First-principles data

Task: estimate the DFT (r2SCAN) result for Pt₂In [P6₃/mmc] (at 15 GPa).
Answer: volume 15.8 Å³ per atom